Computed values

Task: estimate the r2SCAN+rVV10 result for a wurtzite-phase Al0.67Sc0.33N (0001) layer between two grounded Ti-terminated TiN (111) contacts (8 cation planes thick, ordered alloy with zigzag chains of the rarer cation, rock-salt TiN strained to fit the film, abrupt single-domain model, polarized from bottom to top, with one N vacancy in the outermost layer at the top interface, one per 55 Å², neutral cell, planes counted from the interface that the polarization points away from) (remark: not checked against measurements; the electrode is strained by up to 5.6%).
Answer: out-of-plane polar cation-anion offset in cation plane 7 0.51 Å and out-of-plane polar cation-anion offset in cation plane 8 0.63 Å

Q: What does r2SCAN+rVV10 give for an MFM capacitor of tetragonal (P4mm) BaTiO3 (001) with its VN(001) top and bottom electrodes shorted (16 cation planes thick, ending in TiO2 below and BaO above, rock-salt VN strained to fit the film, abrupt single-domain model, polarized away from the top interface, planes counted from the interface that the polarization points away from) (remark: not checked against measurements)?
A: The out-of-plane polar cation-anion offset in cation plane 7 is 0.14 Å, the out-of-plane polar cation-anion offset in cation plane 8 is 0.16 Å, the out-of-plane polar cation-anion offset in cation plane 9 is 0.13 Å, the out-of-plane polar cation-anion offset in cation plane 10 is 0.14 Å, the out-of-plane polar cation-anion offset in cation plane 11 is 0.12 Å and the out-of-plane polar cation-anion offset in cation plane 12 is 0.13 Å.